Simulation summary

With rev-vdW-DF2, we obtain for substitutional N on one S site with an adjacent S vacancy on the opposite side of free-standing monolayer 2H-MoS₂ (remark: a lower bound, as the guest's own compounds aren't counted; not checked against measurements) a formation energy of the neutral defect under Mo-rich conditions, with μ_N referenced to N₂ gas of 1.27 eV and a formation energy of the neutral defect under S-rich conditions, with μ_N referenced to N₂ gas of 3.94 eV.

Calculations on Co interstitial inside the layer of free-standing monolayer 1T-SnS₂ with rev-vdW-DF2 (remark: the same atoms are lower as another defect; not checked against measurements) yield an E_f (q = 0) vs. hcp Co of 1.39 eV.

With HSE06, we obtain for palladium adatom on a free-standing trigonal-prismatic (2H) WSe₂ monolayer (remark: a hybrid suits the metal reservoir poorly; not checked against measurements) a formation energy of the neutral defect relative to bulk fcc Pd of 1.60 eV.

With rev-vdW-DF2, we obtain for Si-site N in free-standing WSi₂N₄ single layer (remark: not checked against measurements) a formation energy when neutral (from N2 gas and diamond-structure Si) of 8.90 eV.

With rev-vdW-DF2, we obtain for Ru_Hf defect in a free-standing 1T-HfS₂ monolayer (remark: a lower bound, as the guest's own compounds aren't counted; not checked against measurements) a Hf-rich formation energy for charge state q = 0, with ruthenium supplied from its hcp metal of 5.02 eV and a S-rich formation energy for charge state q = 0, with ruthenium supplied from its hcp metal of 0.30 eV.

Calculations on Co_Pt defect in a free-standing 1T-PtSe₂ monolayer with r2SCAN+rVV10 (remark: not checked against measurements) yield a formation energy when neutral (from hcp Co and fcc Pt) of 0.94 eV.

Calculations on substitutional Cl on the Se site in freestanding 2H-MoSe₂ monolayer with rev-vdW-DF2 (remark: not checked against measurements) yield a formation energy of the neutral defect relative to gas-phase Cl₂ and solid Se of 0.76 eV.

Calculations on C on Se's site in free-standing monolayer 1T-HfSe2 with HSE06 (remark: depends on the cell's size; a lower bound, as the guest's own compounds aren't counted; not checked against measurements) yield a neutral formation energy, Hf-rich, with C from graphite of 2.40 eV and a neutral formation energy, Se-rich, with C from graphite of 4.73 eV.

Calculations on In-site C in free-standing InSe single layer with r2SCAN+rVV10 (remark: a lower bound, as the guest's own compounds aren't counted; not checked against measurements) yield a neutral formation energy, In-rich, with C from graphite of 5.17 eV and a neutral formation energy, Se-rich, with C from graphite of 3.97 eV.

With HSE06, we obtain for O-site Cl in free-standing BiOCl single layer (remark: the same atoms are lower as another defect; not checked against measurements) a formation energy when neutral (from Cl2 gas and O2 gas) of 3.30 eV.

Calculations on N on S's site beside a vacancy of S in the same plane in free-standing monolayer 2H-WS2 with rev-vdW-DF2 (remark: a lower bound, as the guest's own compounds aren't counted; not checked against measurements) yield a formation energy of the neutral defect under W-rich conditions, with μ_N referenced to N₂ gas of 2.02 eV and a formation energy of the neutral defect under S-rich conditions, with μ_N referenced to N₂ gas of 4.51 eV.

With rev-vdW-DF2, we obtain for interstitial N inside the layer in free-standing monolayer 2H-MoTe2 (remark: the same atoms are lower as another defect; not checked against measurements) a zero-charge defect formation energy, N₂ gas reservoir of 1.83 eV.